Calculated properties

1. gas-phase dissociative electron attachment e⁻ + MoCpMe2 → MoCpMe + CH3⁻: r2SCAN-D4//ωB97X-D3(BJ) (remark: not checked against measurements; a ground state's spin is unsure) thermodynamic energy threshold E_thr at 0 K 2.37 eV
2. the gas-phase dissociative electron attachment e⁻ + Pd(allyl)H → PdH + allyl⁻: PBE0-D3(BJ)//ωB97X-D3(BJ) (remark: not checked against measurements) thermodynamic energy threshold E_thr at 0 K 1.64 eV
3. gas-phase ion-pair formation e⁻ + MoCl4(OtBu) → MoCl3(OtBu)⁺ + Cl⁻ + e⁻: r2SCAN-D4//ωB97X-D3(BJ) (remark: not checked against measurements) thermodynamic energy threshold E_thr at 0 K 6.56 eV
4. the gas-phase dissociative electron attachment e⁻ + IrOBr4 → IrOBr3 + Br⁻: PBE0-D3(BJ)//ωB97X-D3(BJ) (remark: not checked against measurements) thermodynamic energy threshold E_thr at 0 K -2.22 eV
5. SiH2Br + F⁺ + 2e⁻ channel in the electron ionization of gas-phase SiH2FBr: CCSD(T)//ωB97X-D3(BJ) (remark: not checked against measurements) thermodynamic energy threshold E_thr at 0 K 23.87 eV
6. gas-phase ion-pair formation e⁻ + disilazane → NSi2H6⁺ (rearranged) + H⁻ + e⁻: ωB97M-V//ωB97X-D3(BJ) (remark: not checked against measurements) thermodynamic energy threshold E_thr at 0 K 9.63 eV
7. the gas-phase dissociative electron attachment e⁻ + CN → N + C⁻, parent molecule: cyano radical: r2SCAN-D4//ωB97X-D3(BJ) (remark: not checked against measurements) thermodynamic energy threshold E_thr at 0 K 6.09 eV
8. gas-phase dissociative ionization e⁻ + CoH(chd) → CoH + chd⁺ + 2 e⁻, chd: 1,3-cyclohexadiene: B2GP-PLYP-D3(BJ)//ωB97X-D3(BJ) (remark: not checked against measurements; spin-contaminated; an electronic state is unsure) thermodynamic energy threshold E_thr at 0 K 9.83 eV
9. gas-phase dissociative electron attachment e⁻ + Ir(CO)(CNMe) → Ir(CNMe)⁻ + CO, CNMe: methyl isocyanide: ωB97M-V//ωB97X-D3(BJ) (remark: not checked against measurements; unsure, as CCSD(T) disagrees; includes a large, rough spin-orbit shift) thermodynamic energy threshold E_thr at 0 K 1.70 eV
10. gas-phase DEA pathway from C3H6 to the fragment anion CH3⁻ and its neutral counterpart C2H3, parent molecule: propene: PBE0-D3(BJ)//ωB97X-D3(BJ) (remark: not checked against measurements) thermodynamic energy threshold E_thr at 0 K 4.31 eV
11. gas-phase ion-pair formation e⁻ + GeF4(NHMe2) → GeF4⁻ + HNMe2⁺ + e⁻: ωB97M-V//ωB97X-D3(BJ) (remark: not checked against measurements) thermodynamic energy threshold E_thr at 0 K 7.68 eV
12. dissociative electron attachment to gas-phase CCl2I yielding Cl⁻ and CClI: B2GP-PLYP-D3(BJ)//ωB97X-D3(BJ) (remark: not checked against measurements) thermodynamic energy threshold E_thr at 0 K -0.48 eV
13. dissociative electron attachment to gas-phase CoOF yielding F⁻ and CoO: PBE0-D3(BJ)//ωB97X-D3(BJ) (remark: not checked against measurements) thermodynamic energy threshold E_thr at 0 K 1.80 eV
14. gas-phase DEA channel SiH(CH=CH2) + e⁻ → SiH⁻ + C2H3: r2SCAN-D4//ωB97X-D3(BJ) (remark: not checked against measurements) thermodynamic energy threshold E_thr at 0 K 1.92 eV
15. ion-pair production in the gas phase (e + RhH(PF3)4 → Rh(PF3)4⁺ + H⁻ + e): B2GP-PLYP-D3(BJ)//ωB97X-D3(BJ) (remark: not checked against measurements) thermodynamic energy threshold E_thr at 0 K 9.65 eV
16. gas-phase DEA channel ZnCl(NiPr2) + e⁻ → ZnCl⁻ + NiPr2: PBE0-D3(BJ)//ωB97X-D3(BJ) (remark: not checked against measurements) thermodynamic energy threshold E_thr at 0 K 0.82 eV